Calculated properties

When N2 adsorbed on N-precovered Rh(111) with 6.0 N atoms per nm² (1.01 nm² of surface per periodic cell) is calculated with rev-vdW-DF2 (remark: the layer has a lower arrangement that the search missed), the shortest bond from adsorbate N to surface Rh is 1.96 Å and the N-N bond length within the adsorbate is 1.11 Å.